Compound	Case	Functional	Remark	QCC C_Q for In-115 [MHz]
amorphous indium-zinc oxide (5:1 In:Zn)	In atom (bonded to 6 O and 1 H; to 6 O without the defect; 1.91 Å from the defect) at an O vacancy with one H 2.3 Å away (charge -1; as H on metal; the missing O was bonded to 1 In and 2 Zn; the metals nearest to the vacant site are Zn at 1.5 Å, Zn at 1.6 Å, In at 1.8 Å, In at 3.0 Å and In at 3.7 Å)	HSE06 on r²SCAN geometries	such values missed their lab check, which had only other elements; a learned potential made the glass; it may ionize in a larger cell; metals trap two of the electrons, and in HSE06 such forms are almost never as stable as charge +1; the sign means little, as η is near 1	228